[DD-RSH-CAM] KScO2 (P63/mmc): median optical transition energy E_med = 12.03 eV
[r2SCAN] TiTaNbCo (F-43m): unit-cell parameter a = 6.252 angstrom, mass density = 10.34 g/cc, mean nearest-neighbour (NN) spacing = 2.707 angstrom, mean Nb–neighbor distance (8 nearest neighbors) = 2.707 angstrom